Simulation summary

With PET-OMat-S+D3(BJ) (machine-learned potential), we obtain for orthorhombic MgZn3O4 (Pmm2, orthorhombic) (+0.8% axial strain in the [100] direction) an E(ε) − E(0) of 0.283 meV atom⁻¹ and a uniaxial stress (tension positive) of 0.935 GPa.